Simulation summary

| formula | case | functional | remark | result |
|---|---|---|---|---|
| gaseous CuH(acac)⁺ | singlet, rearranged, cation of: (acetylacetonato)hydridocopper | ωB97X-D3(BJ) | - | Hirshfeld charge on Cu 0.56 e |
| P21/c ZrO2 with 6.25% of the cations replaced by Te | stress-free, one quasi-random Zr30Te2O64 cell | r2SCAN+rVV10 | - | Te effective coordination number 3.9; mean interatomic distance from Te to its bonded neighbors 2.015 Å; Zr effective coordination number 6.7; mean interatomic distance from Zr to its bonded neighbors 2.145 Å; O effective coordination number 3.4; mean interatomic distance from O to its bonded neighbors 2.141 Å |
| AB-type thermal ALD of NiAl on the Al/Ni-terminated (110) face of NiAl (A = CpNi(allyl), B = AlH(CH3)2) | doses: 10 Pa for 2 s then 100 Pa for 10 s, with 5 s purges | a mean-field microkinetic model on r2SCAN+rVV10//rev-vdW-DF2 (worse than guessing on published processes) | this model missed its lab check; the model has no sink for the precursor's carbon, so any that stays limits growth; saturation is unsure, as dense layers rebuild the surface; no growth of NiAl, with solid C favoured; that may be false, as this functional puts deposition too far uphill; not yet steady | net per-cycle Al growth at 100 °C 0.00 atoms/nm²; net per-cycle Ni growth at 100 °C 0.00 atoms/nm² |
| InGaZnO4 in the amorphous state | O atom (bonded to 2 In, 1 Ga and 1 Zn; 3.13 Å from the defect) at an O vacancy holding one H (charge +1; as H on metal; the missing O was bonded to 2 In and 1 Zn; nearest metals In at 2.0 Å, In at 2.2 Å, Zn at 2.6 Å, Ga at 3.4 Å and Ga at 3.6 Å) | r²SCAN | not checked against measurements; a learned potential made the glass; includes a lasting rearrangement of the glass; without the cell's charged background, about 0.2 eV higher per unit of positive charge; with the core hole its sign may differ | O 1s BE shift (initial state only) vs. mean O BE of the defect-free film -0.20 eV; defect-induced initial-state shift in the O 1s binding energy of the same atom -0.14 eV |
| HI adsorbed on bare CoSi2(111), ending in a Si-Co-Si trilayer | coverage 0.91 per nm², intact | RPBE | not checked against measurements; at best metastable, as a reacted form is lower in r2SCAN+rVV10 | adsorption energy, defined as E(adsorbate/surface) − E(surface) − E(free adsorbate) 0.16 eV |
| H-terminated Si(100)-(2×1), one H per dimer atom | etch step (*Si)Si(OH)3 + H2O2(g) → *Si(OH) + Si(OH)4(g) (H2O2 breaking the last Si-Si back bond; once the site has reacted with 2 H2O), 1.18 nm² cell | transition-state theory on r2SCAN+rVV10 | this method missed its lab check on barriers; a lower path may exist | common logarithm of the reaction frequency per free site in s⁻¹ at 25 °C, gas supplied at 1 Torr -4.2; common logarithm of the reaction frequency per free site in s⁻¹ at 250 °C, gas supplied at 1 Torr -2.0; common logarithm of the reaction frequency per free site in s⁻¹ at 600 °C, gas supplied at 1 Torr -0.7; log10(k/s⁻¹) from the adsorbed state at 25 °C -1.0; log10(k/s⁻¹) from the adsorbed state at 250 °C 4.4; log10(k/s⁻¹) from the adsorbed state at 600 °C 7.4 |
| gaseous SbFCl | name: chlorofluoroantimony | ωB97M-V//ωB97X-D3(BJ) | not checked against measurements | vertical IP 8.58 eV; first adiabatic ionization energy 8.47 eV; EA_v 1.45 eV |
| 4.5×10²⁰ cm⁻³ Al-doped SiC (polytype 3C, F-43m, Si-site dopant fraction 0.926%) | periodic array of neutral dopants, at the undoped r2SCAN lattice, no spin-orbit coupling | r²SCAN | the same calculation in HSE06 missed its lab check | optical effective mass m*_opt (undoped host, rigid bands, same hole concentration) 0.682 m₀; unscreened ħω_p (undoped host, rigid bands, same hole concentration) 0.951 eV |